crystal  case  theory  remark  result
AbA-BcB stacking configuration of an R-type MoSe2-on-WSe2 bilayer  notation starts at the bottom, capitals mark anions, common in-plane lattice imposed, charge added by symmetric dual gating, carriers thermalized at 300 K, structure kept fixed  r²SCAN+rVV10  not checked against measurements  fractional carrier population of layer 1 from the bottom at an n-type doping of 0.3×10¹³ cm⁻² 0.03; fractional carrier population of layer 2 from the bottom at an n-type doping of 0.3×10¹³ cm⁻² 0.97; fractional carrier population of layer 1 from the bottom at an n-type doping of 1×10¹³ cm⁻² 0.07; fractional carrier population of layer 2 from the bottom at an n-type doping of 1×10¹³ cm⁻² 0.93; fractional carrier population of layer 1 from the bottom at an n-type doping of 3×10¹³ cm⁻² 0.22; fractional carrier population of layer 2 from the bottom at an n-type doping of 3×10¹³ cm⁻² 0.78
an isolated pair of neutral Cr and Co atoms  lowest electronic state found, classical scattering by the repulsive part of the potential, by centre-of-mass energy  scalar-relativistic MP2  not checked against measurements; less sure, as one determinant describes the pair poorly; far from CCSD(T), as second order isn't enough  MTCS at 100 eV 2.88 Å²; MTCS at 300 eV 1.84 Å²; MTCS at 1000 eV 1.01 Å²; MTCS at 3000 eV 0.531 Å²